DFT results

Task: estimate the PET-OMAD-S (machine-learned potential) result for InSbTe4 (C2/m).
Answer: shear modulus (Hill average) 12.39 GPa, Young's modulus (Hill average) 34.34 GPa, Poisson's ratio (Hill average) 0.386, longitudinal speed of sound in a polycrystal 3.106 km/s, transverse speed of sound in a polycrystal 1.339 km/s and elastic Debye temperature 145.1 K

Task: estimate the MACE-MPA-0 (machine-learned potential) result for Al3AsP2 (#9).
Answer: shear modulus (Hill average) 42.50 GPa, Young's modulus (Hill average) 110.8 GPa, highest zone-centre vibration of the computed cell 409.0 cm⁻¹, energy of mixing from AlAs and AlP in the F-43m structure 0.351 meV/atom, Poisson's ratio (Hill average) 0.303 and Vickers hardness (empirical estimate) 6.417 GPa

Q: What does PET-OMAD-S (machine-learned potential) give for Zr3N2 (#71)?
A: The shear modulus (Hill average) is 94.15 GPa, the Young's modulus (Hill average) is 240.3 GPa, the Poisson's ratio (Hill average) is 0.276, the longitudinal speed of sound in a polycrystal is 6.578 km/s, the transverse speed of sound in a polycrystal is 3.659 km/s and the elastic Debye temperature is 500.4 K.

Task: estimate the MACE-MPA-0 (machine-learned potential) result for La3YPtCu3 (#25).
Answer: shear modulus (Hill average) 14.54 GPa, Young's modulus (Hill average) 39.75 GPa, highest zone-centre vibration of the computed cell 130.8 cm⁻¹, energy of mixing from Y4PtCu3 and La4PtCu3 in the Pmm2 structure 11.45 meV/atom, Poisson's ratio (Hill average) 0.367 and longitudinal speed of sound in a polycrystal 3.034 km/s

Q: What does PET-OMat-S+D3(BJ) (machine-learned potential) give for Bi2Sb2STe5 (#10)?
A: The shear modulus (Hill average) is 18.05 GPa, the Young's modulus (Hill average) is 46.92 GPa and the Poisson's ratio (Hill average) is 0.300.

Q: What does SevenNet-l3i5 (machine-learned potential) give for Mg2AgGaSeS3 (#8)?
A: The shear modulus (Hill average) is 17.67 GPa, the Young's modulus (Hill average) is 47.71 GPa, the highest zone-centre vibration of the computed cell is 334.2 cm⁻¹, the energy of mixing from Mg2AgGaS4 and Mg2AgGaSe4 in the I-42m structure is 3.198 meV/atom, the Poisson's ratio (Hill average) is 0.350 and the longitudinal speed of sound in a polycrystal is 4.642 km/s.

Q: What does SevenNet-l3i5+D3(BJ) (machine-learned potential) give for Li10CuAgO8 (C2/m)?
A: The shear modulus (Hill average) is 38.51 GPa, the Young's modulus (Hill average) is 99.56 GPa, the highest zone-centre vibration of the computed cell is 662.7 cm⁻¹, the energy of mixing from Li5CuO4 and Li5AgO4 in the C2/m structure is 5.813 meV/atom, the Poisson's ratio (Hill average) is 0.293 and the longitudinal speed of sound in a polycrystal is 6.471 km/s.

Q: What does SevenNet-l3i5 (machine-learned potential) give for RbKCdO2 (I4mm)?
A: The shear modulus (Hill average) is 12.34 GPa, the Young's modulus (Hill average) is 31.57 GPa, the elastic constant C11 is 30.98 GPa, the elastic constant C12 is 10.77 GPa, the elastic constant C13 is 18.23 GPa and the elastic constant C33 is 84.67 GPa.